| Compound | Symmetry | Functional | Calculated minimum direct band gap (G0W0+SOC) [eV] | Calculated difference between the direct and fundamental band gaps (G0W0+SOC) [eV] |
|---|---|---|---|---|
| IrAsTe | P213 | G0W0@r2SCAN (with r2SCAN's spin-orbit coupling added) | 1.85 | 0.62 |
| B3 calcium telluride | - | G0W0@r2SCAN (with r2SCAN's spin-orbit coupling added) | 4.51 | 0.00 |
| Cs4CaH4S | I4/m | G0W0@r2SCAN (with r2SCAN's spin-orbit coupling added) | 4.96 | 0.22 |
| Hg2CdZnS4 | I-42m | G0W0@r2SCAN (with r2SCAN's spin-orbit coupling added) | 1.40 | 0.00 |